Relaxed structures from a DFT study of Sc on Zr's site at the prismatic ⟨a⟩ edge dislocation in Zr (P63/mmc)

They can include metastable forms and reference structures, such as a clean host or a free molecule. Learned potentials proposed many of the starting structures, and made any amorphous part.

The defect in the dipole's cell (ScZr647), relaxed in PBEsol with the first 422 atoms held:
648
Lattice="42.8226 0 0 1.4974 33.2304 0 0 0 10.2462" pbc="T T T"
Zr 22.397 1.718 0.001
Zr 19.105 1.843 0.001
Zr 42.098 1.768 0.001
Zr 2.595 1.905 0.001
Zr 5.899 1.98 0.001
Zr 9.207 1.999 0
Zr 12.515 1.992 0
Zr 15.815 1.95 0.001
Zr 27.325 4.314 0.002
Zr 37.131 4.336 0.002
Zr 24.057 4.397 0.002
Zr 40.414 4.427 0.001
Zr 20.778 4.509 0.001
Zr 0.894 4.551 0.001
Zr 17.471 4.646 0.001
Zr 4.231 4.682 0.001
Zr 7.544 4.727 0
Zr 10.853 4.735 0
Zr 14.162 4.714 0.001
Zr 28.981 7.032 0.002
Zr 32.212 7.011 0.002
Zr 35.45 7.041 0.002
Zr 25.745 7.098 0.002
Zr 38.702 7.116 0.001
Zr 22.488 7.199 0.002
Zr 41.988 7.227 0.001
Zr 19.185 7.325 0.002
Zr 2.51 7.369 0
Zr 5.886 7.537 -0.001
Zr 15.815 7.493 0.002
Zr 9.193 7.571 0
Zr 12.492 7.559 0
Zr 27.467 9.833 0.002
Zr 30.615 9.784 0.002
Zr 33.768 9.786 0.002
Zr 36.917 9.84 0.002
Zr 24.33 9.92 0.002
Zr 40.05 9.937 0.001
Zr 21.213 10.041 0.002
Zr 43.151 10.082 0
Zr 18.153 10.219 0.001
Zr 3.355 10.304 0
Zr 6.324 10.525 0
Zr 15.158 10.459 0
Zr 9.267 10.57 -0.001
Zr 12.204 10.558 0.001
Zr 29.077 12.608 0.002
Zr 32.178 12.577 0.002
Zr 35.278 12.61 0.002
Zr 25.98 12.685 0.002
Zr 38.373 12.695 0.002
Zr 22.896 12.801 0.002
Zr 41.447 12.831 0.001
Zr 1.659 13.036 0
Zr 19.847 12.976 0.001
Zr 4.687 13.236 0
Zr 16.818 13.181 0.001
Zr 7.727 13.33 0
Zr 10.751 13.344 0
Zr 13.777 13.309 0.001
Zr 24.507 15.57 0.001
Zr 21.46 15.733 0.001
Zr 42.86 15.772 0.001
Zr 18.414 15.911 0.001
Zr 3.085 15.954 0
Zr 15.351 16.044 0
Zr 6.154 16.076 0
Zr 9.221 16.135 0
Zr 12.281 16.124 0
Zr 23.054 18.491 0.001
Zr 1.485 18.677 0.001
Zr 19.999 18.65 0.001
Zr 4.565 18.797 0
Zr 16.923 18.771 0
Zr 7.654 18.88 0
Zr 10.747 18.906 0
Zr 13.839 18.861 0
Zr 21.606 21.376 0
Zr 2.952 21.513 0.001
Zr 18.519 21.497 0
Zr 6.061 21.604 0
Zr 12.302 21.647 0
Zr 15.416 21.59 0
Zr 9.18 21.653 0
Zr 20.145 24.205 0
Zr 4.434 24.31 0.001
Zr 17.028 24.303 0
Zr 7.579 24.374 0
Zr 10.735 24.395 0
Zr 13.888 24.37 0
Zr 18.805 26.991 0
Zr 5.873 27.066 0.001
Zr 9.109 27.109 0
Zr 12.341 27.111 0
Zr 15.57 27.069 0
Zr 20.538 29.638 0
Zr 4.163 29.723 0.001
Zr 17.263 29.738 0
Zr 7.441 29.791 0
Zr 10.717 29.817 0
Zr 13.992 29.8 0
Zr 22.217 32.285 0.001
Zr 2.478 32.367 0.001
Zr 18.929 32.405 0.001
Zr 5.774 32.464 0.001
Zr 9.064 32.509 0
Zr 12.359 32.514 0
Zr 15.648 32.483 0.001
Zr 20.722 0.927 2.562
Zr 0.959 1.019 2.562
Zr 17.437 1.04 2.562
Zr 4.252 1.104 2.562
Zr 7.548 1.144 2.562
Zr 10.858 1.146 2.562
Zr 14.158 1.115 2.562
Zr 25.674 3.481 2.563
Zr 38.778 3.525 2.563
Zr 22.4 3.577 2.563
Zr 42.074 3.641 2.563
Zr 19.111 3.702 2.562
Zr 2.565 3.772 2.562
Zr 5.868 3.815 2.562
Zr 9.192 3.811 2.562
Zr 12.52 3.81 2.562
Zr 15.829 3.793 2.562
Zr 30.59 6.118 2.563
Zr 33.822 6.127 2.563
Zr 24.126 6.227 2.563
Zr 27.36 6.154 2.563
Zr 37.06 6.177 2.563
Zr 20.871 6.325 2.563
Zr 40.314 6.259 2.563
Zr 0.78 6.364 2.562
Zr 4.149 6.444 2.561
Zr 7.514 6.436 2.561
Zr 10.855 6.436 2.562
Zr 14.204 6.439 2.563
Zr 17.565 6.43 2.563
Zr 32.183 8.837 2.564
Zr 25.886 8.916 2.563
Zr 29.029 8.854 2.564
Zr 35.339 8.866 2.564
Zr 38.481 8.937 2.563
Zr 22.765 9.011 2.563
Zr 41.598 9.038 2.562
Zr 19.672 9.122 2.563
Zr 1.852 9.156 2.561
Zr 7.788 9.242 2.561
Zr 10.742 9.245 2.56
Zr 13.693 9.245 2.559
Zr 4.849 9.253 2.56
Zr 16.643 9.253 2.563
Zr 27.494 11.63 2.563
Zr 30.61 11.58 2.564
Zr 33.733 11.583 2.563
Zr 36.851 11.641 2.563
Zr 24.39 11.719 2.563
Zr 39.957 11.738 2.563
Zr 21.299 11.835 2.563
Zr 43.042 11.869 2.562
Zr 3.256 12.031 2.561
Zr 18.245 11.991 2.562
Zr 6.252 12.135 2.561
Zr 9.245 12.12 2.561
Zr 12.247 12.128 2.562
Zr 15.234 12.129 2.562
Zr 25.983 14.445 2.563
Zr 22.905 14.56 2.562
Zr 41.419 14.58 2.563
Zr 19.847 14.716 2.562
Zr 1.649 14.751 2.562
Zr 4.686 14.91 2.562
Zr 16.806 14.877 2.562
Zr 7.721 14.977 2.562
Zr 10.741 14.984 2.562
Zr 13.764 14.97 2.562
Zr 21.44 17.472 2.562
Zr 18.396 17.64 2.562
Zr 3.083 17.668 2.562
Zr 6.146 17.778 2.561
Zr 9.209 17.829 2.561
Zr 12.265 17.821 2.561
Zr 15.333 17.754 2.562
Zr 20.008 20.408 2.561
Zr 16.929 20.532 2.562
Zr 4.534 20.555 2.562
Zr 7.631 20.631 2.562
Zr 13.832 20.615 2.561
Zr 10.731 20.654 2.562
Zr 18.584 23.295 2.561
Zr 6 23.404 2.562
Zr 12.303 23.443 2.561
Zr 15.45 23.387 2.561
Zr 9.15 23.45 2.561
Zr 20.449 26.014 2.561
Zr 4.234 26.131 2.562
Zr 17.187 26.119 2.561
Zr 7.483 26.199 2.562
Zr 10.718 26.221 2.562
Zr 13.95 26.192 2.561
Zr 18.88 28.819 2.561
Zr 5.808 28.908 2.562
Zr 15.611 28.906 2.561
Zr 9.079 28.956 2.562
Zr 12.346 28.957 2.561
Zr 20.542 31.496 2.562
Zr 4.143 31.59 2.562
Zr 17.265 31.596 2.562
Zr 7.425 31.656 2.562
Zr 10.708 31.683 2.562
Zr 13.991 31.662 2.562
Zr 22.397 1.718 5.124
Zr 19.105 1.843 5.124
Zr 42.098 1.768 5.124
Zr 2.595 1.905 5.124
Zr 5.899 1.98 5.124
Zr 9.207 1.999 5.123
Zr 12.515 1.992 5.123
Zr 15.815 1.95 5.124
Zr 27.325 4.314 5.125
Zr 37.131 4.336 5.125
Zr 24.057 4.397 5.125
Zr 40.414 4.427 5.124
Zr 20.778 4.509 5.124
Zr 0.894 4.551 5.124
Zr 17.471 4.646 5.124
Zr 4.231 4.682 5.124
Zr 7.544 4.728 5.123
Zr 10.853 4.735 5.123
Zr 14.162 4.714 5.124
Zr 28.981 7.032 5.125
Zr 32.212 7.011 5.125
Zr 35.45 7.041 5.125
Zr 25.745 7.098 5.125
Zr 38.702 7.116 5.125
Zr 22.489 7.199 5.125
Zr 41.988 7.227 5.124
Zr 19.185 7.325 5.125
Zr 2.51 7.369 5.123
Zr 5.886 7.537 5.122
Zr 15.815 7.493 5.125
Zr 9.193 7.571 5.123
Zr 12.492 7.559 5.123
Zr 27.467 9.833 5.125
Zr 30.615 9.784 5.125
Zr 33.768 9.786 5.125
Zr 36.917 9.84 5.125
Zr 24.33 9.92 5.125
Zr 40.05 9.937 5.124
Zr 21.213 10.041 5.125
Zr 43.151 10.082 5.123
Zr 18.153 10.219 5.124
Zr 3.355 10.304 5.123
Zr 6.324 10.525 5.123
Zr 15.158 10.459 5.123
Zr 9.267 10.57 5.123
Zr 12.204 10.558 5.124
Zr 29.077 12.608 5.125
Zr 32.178 12.577 5.125
Zr 35.278 12.609 5.125
Zr 25.98 12.685 5.125
Zr 38.373 12.694 5.125
Zr 22.896 12.801 5.125
Zr 41.447 12.831 5.124
Zr 1.659 13.036 5.123
Zr 19.847 12.975 5.125
Zr 4.687 13.236 5.123
Zr 16.818 13.181 5.124
Zr 7.727 13.33 5.123
Zr 10.75 13.344 5.123
Zr 13.776 13.309 5.124
Zr 24.507 15.57 5.124
Zr 21.46 15.733 5.124
Zr 42.86 15.772 5.124
Zr 18.414 15.911 5.124
Zr 3.085 15.954 5.123
Zr 15.351 16.044 5.124
Zr 6.154 16.076 5.123
Zr 9.221 16.135 5.123
Zr 12.281 16.124 5.123
Zr 23.054 18.491 5.124
Zr 1.485 18.677 5.124
Zr 19.999 18.65 5.124
Zr 4.565 18.797 5.123
Zr 16.923 18.771 5.124
Zr 7.654 18.88 5.123
Zr 10.747 18.906 5.123
Zr 13.839 18.861 5.123
Zr 21.606 21.376 5.123
Zr 2.952 21.513 5.124
Zr 18.519 21.497 5.123
Zr 6.061 21.604 5.123
Zr 12.302 21.647 5.123
Zr 15.416 21.59 5.123
Zr 9.18 21.653 5.123
Zr 20.145 24.205 5.123
Zr 4.434 24.31 5.124
Zr 17.028 24.303 5.123
Zr 7.579 24.374 5.123
Zr 10.735 24.395 5.123
Zr 13.888 24.37 5.123
Zr 18.805 26.991 5.123
Zr 5.873 27.066 5.124
Zr 9.109 27.109 5.123
Zr 12.341 27.111 5.123
Zr 15.57 27.069 5.123
Zr 20.538 29.638 5.123
Zr 4.163 29.723 5.124
Zr 17.263 29.738 5.123
Zr 7.441 29.791 5.123
Zr 10.717 29.817 5.123
Zr 13.992 29.8 5.123
Zr 22.217 32.285 5.124
Zr 2.478 32.367 5.124
Zr 18.929 32.405 5.124
Zr 5.774 32.464 5.124
Zr 9.064 32.509 5.124
Zr 12.359 32.514 5.123
Zr 15.648 32.483 5.124
Zr 20.722 0.927 7.685
Zr 0.959 1.019 7.685
Zr 17.437 1.04 7.685
Zr 4.252 1.104 7.685
Zr 7.547 1.144 7.685
Zr 10.857 1.146 7.685
Zr 14.158 1.115 7.685
Zr 25.674 3.481 7.686
Zr 38.778 3.526 7.686
Zr 22.4 3.577 7.686
Zr 42.074 3.641 7.686
Zr 19.111 3.702 7.685
Zr 2.565 3.772 7.686
Zr 5.868 3.815 7.685
Zr 9.192 3.811 7.685
Zr 12.52 3.81 7.685
Zr 15.829 3.793 7.685
Zr 30.59 6.118 7.686
Zr 33.822 6.127 7.686
Zr 24.126 6.227 7.686
Zr 27.36 6.154 7.686
Zr 37.06 6.177 7.686
Zr 20.871 6.325 7.686
Zr 40.314 6.259 7.686
Zr 0.78 6.364 7.685
Zr 4.149 6.444 7.684
Zr 7.513 6.436 7.684
Zr 10.855 6.436 7.685
Zr 14.203 6.439 7.686
Zr 17.565 6.43 7.686
Zr 32.183 8.837 7.687
Zr 25.886 8.916 7.686
Zr 29.029 8.854 7.687
Zr 35.339 8.866 7.687
Zr 38.481 8.937 7.686
Zr 22.765 9.011 7.686
Zr 41.598 9.038 7.685
Zr 19.672 9.122 7.686
Zr 1.852 9.156 7.684
Zr 7.788 9.242 7.684
Zr 10.742 9.245 7.683
Zr 13.693 9.245 7.682
Zr 4.849 9.253 7.683
Zr 16.643 9.253 7.686
Zr 27.495 11.63 7.686
Zr 30.61 11.58 7.687
Zr 33.733 11.583 7.687
Zr 36.851 11.641 7.686
Zr 24.39 11.719 7.686
Zr 39.957 11.738 7.686
Zr 21.299 11.835 7.686
Zr 43.042 11.869 7.685
Zr 3.256 12.031 7.684
Zr 18.245 11.991 7.685
Zr 6.252 12.135 7.684
Zr 9.245 12.12 7.684
Zr 12.247 12.129 7.685
Zr 15.234 12.129 7.685
Zr 25.983 14.445 7.686
Zr 22.905 14.56 7.686
Zr 41.419 14.58 7.686
Zr 19.847 14.716 7.685
Zr 1.649 14.751 7.685
Zr 4.686 14.91 7.685
Zr 16.806 14.877 7.685
Zr 7.721 14.977 7.685
Zr 10.741 14.984 7.685
Zr 13.764 14.969 7.685
Zr 21.44 17.472 7.685
Zr 18.396 17.64 7.685
Zr 3.083 17.668 7.685
Zr 6.146 17.778 7.684
Zr 9.209 17.829 7.684
Zr 12.265 17.821 7.684
Zr 15.333 17.754 7.685
Zr 20.008 20.408 7.684
Zr 16.929 20.532 7.684
Zr 4.534 20.555 7.685
Zr 7.631 20.631 7.685
Zr 13.832 20.615 7.684
Zr 10.731 20.654 7.685
Zr 18.584 23.295 7.684
Zr 6 23.404 7.685
Zr 12.303 23.443 7.684
Zr 15.45 23.387 7.684
Zr 9.15 23.45 7.684
Zr 20.449 26.014 7.684
Zr 4.234 26.131 7.685
Zr 17.187 26.119 7.684
Zr 7.483 26.199 7.685
Zr 10.719 26.221 7.684
Zr 13.95 26.192 7.684
Zr 18.88 28.819 7.685
Zr 5.808 28.908 7.685
Zr 15.611 28.906 7.684
Zr 9.079 28.956 7.684
Zr 12.346 28.957 7.685
Zr 20.542 31.496 7.685
Zr 4.143 31.59 7.685
Zr 17.265 31.596 7.685
Zr 7.425 31.656 7.685
Zr 10.708 31.683 7.685
Zr 13.991 31.662 7.685
Zr 25.671 1.624 0.001
Zr 28.946 1.563 0.002
Zr 32.231 1.551 0.002
Zr 35.514 1.584 0.001
Zr 38.797 1.658 0.001
Zr 30.589 4.272 0.002
Zr 33.857 4.281 0.002
Zr 30.638 15.406 0.001
Zr 33.693 15.404 0.001
Zr 27.571 15.466 0.001
Zr 36.757 15.466 0.002
Zr 39.818 15.587 0.002
Zr 26.094 18.337 0.001
Zr 29.137 18.257 0.001
Zr 35.174 18.255 -0.001
Zr 38.215 18.337 0.002
Zr 41.252 18.511 0.001
Zr 27.661 21.094 0.001
Zr 30.65 21.106 0.003
Zr 33.651 21.122 0.001
Zr 36.641 21.091 0.003
Zr 24.654 21.219 0
Zr 39.641 21.226 0.002
Zr 42.685 21.39 0.002
Zr 26.254 23.968 0.002
Zr 29.201 23.988 0.005
Zr 38.041 23.973 0.01
Zr 23.233 24.093 0.001
Zr 41.05 24.101 0.003
Zr 1.314 24.214 0.002
Zr 25.372 26.791 0
Zr 28.728 26.795 0.001
Zr 38.801 26.787 0.003
Zr 22.062 26.892 0
Zr 42.163 26.889 0.001
Zr 2.624 26.99 0.001
Zr 27.104 29.433 0.001
Zr 30.416 29.425 0.003
Zr 33.746 29.417 0.006
Zr 37.073 29.421 0.003
Zr 23.825 29.513 0.001
Zr 40.374 29.475 0.001
Zr 43.692 29.614 0.001
Zr 28.778 32.111 0.002
Zr 32.083 32.086 0.001
Zr 35.392 32.093 0
Zr 38.688 32.14 0.003
Zr 25.498 32.179 0.001
Zr 41.983 32.232 0.001
Zr 27.29 0.743 2.563
Zr 30.582 0.719 2.563
Zr 33.878 0.729 2.563
Zr 24.009 0.813 2.562
Zr 37.167 0.782 2.563
Zr 40.465 0.885 2.563
Zr 28.945 3.427 2.563
Zr 32.221 3.417 2.563
Zr 35.497 3.45 2.563
Zr 32.159 14.322 2.564
Zr 29.067 14.361 2.563
Zr 35.254 14.36 2.564
Zr 38.342 14.452 2.564
Zr 30.622 17.098 2.562
Zr 33.682 17.095 2.562
Zr 27.554 17.174 2.562
Zr 36.751 17.169 2.563
Zr 24.488 17.298 2.562
Zr 39.819 17.302 2.563
Zr 42.863 17.493 2.562
Zr 29.125 19.915 2.562
Zr 32.152 19.877 2.562
Zr 35.168 19.899 2.561
Zr 26.084 20.028 2.562
Zr 38.217 20.018 2.563
Zr 23.055 20.227 2.562
Zr 41.24 20.234 2.563
Zr 1.457 20.429 2.563
Zr 33.63 22.618 2.561
Zr 27.74 22.749 2.563
Zr 30.696 22.668 2.563
Zr 36.568 22.71 2.562
Zr 24.749 22.983 2.562
Zr 39.542 22.973 2.564
Zr 21.697 23.167 2.561
Zr 42.579 23.18 2.563
Zr 2.864 23.314 2.563
Zr 27.121 25.72 2.561
Zr 30.433 25.678 2.563
Sc 33.738 25.665 2.564
Zr 37.06 25.706 2.564
Zr 23.755 25.887 2.561
Zr 40.448 25.894 2.563
Zr 43.779 26.028 2.563
Zr 28.776 28.518 2.563
Zr 32.085 28.508 2.564
Zr 35.401 28.513 2.564
Zr 25.47 28.57 2.562
Zr 38.714 28.564 2.562
Zr 22.161 28.705 2.562
Zr 42.052 28.707 2.563
Zr 2.528 28.824 2.562
Zr 30.428 31.241 2.564
Zr 33.737 31.238 2.564
Zr 27.124 31.274 2.563
Zr 37.041 31.26 2.563
Zr 40.348 31.346 2.563
Zr 23.835 31.371 2.562
Zr 43.67 31.487 2.562
Zr 25.671 1.624 5.125
Zr 28.946 1.563 5.125
Zr 32.231 1.551 5.124
Zr 35.514 1.585 5.125
Zr 38.797 1.658 5.125
Zr 30.589 4.271 5.125
Zr 33.857 4.28 5.125
Zr 30.638 15.405 5.125
Zr 33.693 15.404 5.125
Zr 27.571 15.466 5.125
Zr 36.757 15.467 5.125
Zr 39.818 15.586 5.125
Zr 32.158 18.246 5.125
Zr 26.094 18.337 5.124
Zr 29.137 18.257 5.123
Zr 35.175 18.256 5.124
Zr 38.215 18.338 5.123
Zr 41.252 18.511 5.124
Zr 27.662 21.094 5.124
Zr 30.65 21.106 5.122
Zr 33.651 21.12 5.12
Zr 36.641 21.092 5.123
Zr 24.654 21.22 5.124
Zr 39.641 21.227 5.126
Zr 42.686 21.39 5.125
Zr 26.255 23.969 5.123
Zr 29.202 23.988 5.121
Zr 32.149 23.987 5.148
Zr 38.041 23.973 5.123
Zr 23.233 24.093 5.123
Zr 41.051 24.101 5.125
Zr 1.314 24.214 5.125
Zr 25.371 26.791 5.123
Zr 28.726 26.794 5.123
Zr 32.066 26.807 5.132
Zr 35.432 26.804 5.136
Zr 38.8 26.788 5.123
Zr 22.062 26.892 5.123
Zr 42.163 26.889 5.125
Zr 2.624 26.99 5.124
Zr 27.104 29.434 5.125
Zr 30.416 29.425 5.125
Zr 33.75 29.415 5.122
Zr 37.072 29.421 5.124
Zr 23.824 29.513 5.124
Zr 40.374 29.475 5.125
Zr 43.692 29.614 5.124
Zr 28.778 32.111 5.124
Zr 32.084 32.086 5.126
Zr 35.393 32.094 5.127
Zr 38.688 32.14 5.124
Zr 25.498 32.18 5.124
Zr 41.983 32.231 5.124
Zr 35.118 23.979 5.164
Zr 27.289 0.742 7.686
Zr 30.583 0.718 7.686
Zr 33.877 0.729 7.686
Zr 24.009 0.813 7.685
Zr 37.167 0.781 7.686
Zr 40.465 0.885 7.686
Zr 28.945 3.427 7.686
Zr 32.221 3.417 7.686
Zr 35.498 3.45 7.686
Zr 32.16 14.324 7.687
Zr 29.068 14.361 7.686
Zr 35.253 14.361 7.686
Zr 38.341 14.452 7.687
Zr 30.622 17.102 7.686
Zr 33.682 17.1 7.685
Zr 27.554 17.175 7.686
Zr 36.751 17.17 7.686
Zr 24.488 17.297 7.685
Zr 39.819 17.301 7.686
Zr 42.863 17.493 7.685
Zr 29.126 19.913 7.685
Zr 32.149 19.885 7.685
Zr 35.171 19.901 7.685
Zr 26.083 20.027 7.685
Zr 38.216 20.013 7.686
Zr 23.054 20.227 7.684
Zr 41.241 20.232 7.686
Zr 1.457 20.429 7.686
Zr 30.687 22.67 7.686
Zr 33.624 22.67 7.684
Zr 36.579 22.712 7.686
Zr 27.737 22.751 7.686
Zr 24.749 22.984 7.685
Zr 39.546 22.973 7.687
Zr 21.697 23.167 7.684
Zr 42.58 23.181 7.686
Zr 2.864 23.315 7.686
Zr 27.122 25.72 7.685
Zr 30.44 25.669 7.686
Zr 33.737 25.673 7.684
Zr 37.049 25.696 7.686
Zr 23.754 25.887 7.684
Zr 40.444 25.894 7.686
Zr 43.779 26.028 7.686
Zr 28.776 28.514 7.686
Zr 32.081 28.499 7.687
Zr 35.399 28.511 7.688
Zr 25.469 28.569 7.686
Zr 38.711 28.559 7.685
Zr 22.161 28.705 7.685
Zr 42.051 28.706 7.686
Zr 2.528 28.824 7.685
Zr 30.424 31.24 7.687
Zr 33.735 31.234 7.686
Zr 27.123 31.273 7.686
Zr 37.046 31.26 7.686
Zr 40.347 31.345 7.686
Zr 23.835 31.37 7.685
Zr 43.669 31.486 7.686
Zr 32.158 18.247 10.245
Zr 32.146 23.987 10.233
Zr 35.118 23.983 10.215
Zr 32.068 26.807 10.241
Zr 35.431 26.805 10.24
